Computed values

PBE gives NiCdZn2O4 (Cm) a formation energy of -1.04 eV per atom.
r²SCAN predicts that Bi2P2Se3 (R-3m) (remark: doubtful: it includes the strain energy of another functional's geometry) has a formation energy of 0.19 eV per atom.
r²SCAN predicts that orthorhombic TaNbP<sub>2</sub> (Imm2) (ordered Imm2 structure with 33% unlike-atom pairs) has a formation energy of -1.06 eV per atom.
PBEsol predicts that BaHgTe2 (R-3m) has a formation energy of -0.75 eV per atom.
PBEsol predicts that tetragonal InGa<sub>2</sub>PSb<sub>2</sub> (I-4m2) has a formation energy of -0.10 eV per atom.
WC gives trigonal InB<sub>5</sub>P<sub>2</sub>Sb<sub>4</sub> (P3m1) (remark: doubtful: it includes the strain energy of another functional's geometry) a formation energy of 0.25 eV per atom.
vdW-DF2 gives cubic LiAgGa<sub>2</sub> (Fm-3m) a formation energy of -0.12 eV per atom.
MACE-MPA-0 (machine-learned potential) predicts that tetragonal CaCoNiSb<sub>2</sub> (I-4m2) has a formation energy of -0.37 eV per atom.
PBE predicts that cubic perovskite YAlO<sub>3</sub> has a formation energy of -3.17 eV per atom. Experiment gives YAlO3 (perovskite, Pnma) a formation enthalpy of -1813.4 kJ/mol, or -3.7589 eV/atom (298 K).
PBEsol predicts that monoclinic Nb<sub>2</sub>TiMoS<sub>8</sub> (Cm) has a formation energy of -0.87 eV per atom.
PBE+D3(BJ) gives monoclinic KAgH<sub>2</sub>O<sub>2</sub> (Pm) (remark: doubtful: it includes the strain energy of another functional's geometry) a formation energy of -0.91 eV per atom.
AM05 gives orthorhombic AlAgSTe (Pmm2) a formation energy of -0.27 eV per atom.